Compound & Space group & Case & Theory & Density of states within about 0.2 eV of the Fermi energy [states/eV per atom] \\
\hline
Y2AuAgSb4 & P-4m2 & - & PBEsol & 0.294 \\
Cu3Au-type PdCu3 & - & P4/mmm starting geometry (form 2) & r2SCAN & 0.344 \\